{"formula": "tetragonal SrCa₂F₆", "sg": "I4/mmm, #139", "case": "In substituting for Ca (InCa), dopant: In, 25%", "xc": "DFT (LDA)", "remark": "doubtful", "net spin magnetization integrated over the cell [μB]": 0.042, "max. atomic spin moment ms [μB]": 0.021}
{"formula": "rhombohedral La₂ScAlO₆", "sg": "R3̄, #148", "xc": "DFT-r2SCAN", "remark": "doubtful", "electron effective mass [m_0]": 2.85}
{"formula": "rhombohedral ordered Mg₀.₂Hg₀.₈S", "sg": "R3m, #160", "xc": "DFT-PBE", "remark": "without LO-TO splitting", "highest phonon wavenumber at q = 0 (without LO–TO splitting) [cm-1]": 338}
{"formula": "tetragonal Zr₄AuP", "sg": "P4/mcc, #124", "xc": "PET-OMAD-S (machine-learned potential)", "elastic modulus C44 [GPa]": 57.41}
{"formula": "orthorhombic VOBr", "sg": "Pmmn, #59", "case": "2D slab, 1 ML", "xc": "DFT (LDA)", "remark": "doubtful: it includes the strain energy of another functional's geometry", "formation enthalpy [eV/atom]": -1.89}
{"formula": "rhombohedral FePd", "sg": "R3̄m, #166", "case": "(101̄0) face, 5.5 Å thick layer", "xc": "MACE-MPA-0 (machine-learned potential)", "surface energy σ [J m-2]": 1.61}
{"formula": "Ge2SiC", "sg": "P3m1", "case": "(11-20) surface, 3.5 Å film", "xc": "DFT-r2SCAN", "computed energy gap [eV]": 0.18}
{"formula": "monoclinic ordered Zr₀.₅Ti₀.₅Si", "sg": "P2₁/m, #11", "case": "(0 1 0) face, 3.7 Å thick layer", "xc": "DFT (LDA)", "work function [eV]": 4.28}
{"formula": "VW2", "case": "(001) film, about 13 Å thick ({110} on the underlying cubic axes), with Mo for the outermost W", "xc": "WC", "density of states N(E) averaged over approximately EF ± 0.2 eV [states/eV per atom]": 0.705}
{"formula": "orthorhombic Zr₂Ti₂VN₅", "sg": "Imm2, #44", "case": "(0 1 0) face, 4.4 Å thick layer", "xc": "DFT-r2SCAN", "density of states N(E) averaged over approximately EF ± 0.2 eV [states/eV per atom]": 0.509, "near-EF spin polarization [%]": 4.91, "max. atomic spin moment ms [μB]": 1.033}
{"formula": "tetragonal Pb₂ZrTiO₆", "sg": "P4mm, #99", "case": "In substituting for Pb (InPb), sublattice concentration 1/6", "xc": "DFT-PBEsol", "net spin magnetization integrated over the cell [μB]": 0.998, "max. atomic spin moment ms [μB]": 0.379}
{"formula": "cubic La₃YN₄", "sg": "Pm3̄m, #221", "xc": "DFT-r2SCAN", "remark": "doubtful: the cell and its end members may not have kept one structure", "formation energy referenced to the Fm3̄m phases of LaN and YN [meV atom⁻¹]": 64.05}